Computed values

Crystal; System; Theory; Remark; Initial-state Zn 1s binding-energy shift (relative to its element's mean in the defect-free film) [eV]; Initial-state Zn 1s binding-energy shift (relative to the same atom without the defect) [eV]
amorphous gallium zinc oxide with an atomic Ga:Zn ratio of 1:2; "Zn atom (bonded to 4 O; 3.36 Å from the defect) at an O vacancy (charge 0; the missing O was bonded to 1 Ga and 2 Zn; nearest metals Zn at 1.6 Å, Zn at 1.6 Å, Ga at 1.6 Å, Zn at 3.3 Å and Zn at 3.4 Å)"; DFT (r2SCAN); "not checked against measurements; a learned potential made the glass; with the core hole its sign may differ"; -0.52; -0.37
a-InGaZnO (In:Ga:Zn = 1:1:4); "Zn atom (bonded to 4 O; 3.78 Å from the defect) at an O vacancy with one H 3.4 Å away (charge -1; as H on metal; the missing O was bonded to 1 Ga and 2 Zn; the metals nearest to the vacant site are Zn at 1.6 Å, Zn at 1.7 Å, Zn at 2.1 Å, Zn at 2.2 Å and Zn at 3.3 Å)"; DFT (r2SCAN); "not checked against measurements; a learned potential made the glass; it may ionize in a larger cell; metals trap two of the electrons, and in HSE06 such forms are almost never as stable as charge +1; includes a lasting rearrangement of the glass; without the cell's charged background, about 0.2 eV higher per unit of positive charge; with the core hole its sign may differ"; -0.30; -0.20
amorphous indium zinc oxide with an atomic In:Zn ratio of 1:2; "Zn atom (with a share of the trapped electrons; neighbours O at 1.98, 2.00 and 2.01 Å; nearest metal In at 2.58 Å; 1.82 Å from the defect) at an O vacancy (charge 0; the missing O was bonded to 2 In and 2 Zn; nearest metals In at 1.8 Å, Zn at 1.8 Å, Zn at 2.5 Å, In at 2.7 Å and Zn at 3.1 Å)"; DFT (r2SCAN); "not checked against measurements; a learned potential made the glass; with the core hole its sign may differ"; 0.74; 0.63
a-InGaZnO (In:Ga:Zn = 5:1:6); "Zn atom (bonded to 6 O; 3.68 Å from the defect) at an O vacancy (charge 0; the missing O was bonded to 1 In, 1 Ga and 2 Zn; nearest metals Ga at 1.4 Å, Zn at 1.6 Å, Zn at 1.7 Å, In at 2.7 Å and Zn at 3.3 Å)"; DFT (r2SCAN); "not checked against measurements; a learned potential made the glass; with the core hole its sign may differ"; 0.30; -0.01
a-InGaZnO4 obtained at a quenching rate of 3 K ps⁻¹; "Zn atom (bonded to 4 O; 3.37 Å from the defect) at an O vacancy (charge +2; the missing O was bonded to 1 In and 1 Ga; nearest metals In at 2.3 Å, Zn at 2.9 Å, Ga at 3.1 Å, In at 3.2 Å and In at 3.3 Å)"; DFT (r2SCAN); "not checked against measurements; a learned potential made the glass; includes a lasting rearrangement of the glass; without the cell's charged background, about 0.2 eV higher per unit of positive charge; with the core hole its sign may differ"; 0.33; 0.23
amorphous In-Ga-Zn oxide (In:Ga:Zn = 2:3:1); "Zn atom (bonded to 5 O; 2.96 Å from the defect) at interstitial H (charge +1; as a hydroxyl; nearest metals Ga at 2.3 Å, Ga at 2.5 Å, Ga at 2.5 Å, Ga at 2.9 Å and Zn at 3.0 Å)"; DFT (r2SCAN); "not checked against measurements; a learned potential made the glass; includes a lasting rearrangement of the glass; without the cell's charged background, about 0.2 eV higher per unit of positive charge; with the core hole its sign may differ"; 0.49; -0.02
amorphous In-Ga-Zn oxide (In:Ga:Zn = 2:1:2); "Zn atom (bonded to 4 O; 3.29 Å from the defect) at two interstitial H from a split H2 (charge 0; as one H on metal and a hydroxyl; the metals nearest to either H are Zn at 1.6 Å, In at 2.7 Å, In at 2.8 Å, Zn at 2.8 Å and In at 3.1 Å)"; DFT (r2SCAN); "not checked against measurements; a learned potential made the glass; with the core hole its sign may differ"; -0.02; -0.09
a-InGaZnO (In:Ga:Zn = 1:4:1); "Zn atom (bonded to 5 O; 3.76 Å from the defect) at an O vacancy holding one H (charge +1; as H on metal; the missing O was bonded to 1 In and 2 Ga; nearest metals Ga at 1.8 Å, Ga at 1.9 Å, In at 2.4 Å, Ga at 3.2 Å and Ga at 3.5 Å)"; DFT (r2SCAN); "not checked against measurements; a learned potential made the glass; without the cell's charged background, about 0.2 eV higher per unit of positive charge; with the core hole its sign may differ"; -0.36; 0.05